First-principles data

Ca2B2SiO7 (P-42_1m, No. 113), -1% [100] uniaxial strain
functional: HSE06
calculated VBM–CBM gap: 7.74 eV

In3GaAl3P7 (R3m, No. 160), (0001) biaxial strain, ε∥ = +2%, ε⊥ = 0
functional: AM05
calculated minimum direct band gap: 1.023 eV

ordered Ba0.5Sr0.5ZnSn (P-3m1, No. 164)
functional: vdW-DF3-opt2
near-Fermi-level density of states (DOS, window half-width ≈ 0.2 eV): 0.258 states/eV per atom

Rb2TeCl4Br2 (I4/mmm, No. 139)
functional: PBEsol+D3
calculated minimum direct band gap: 2.574 eV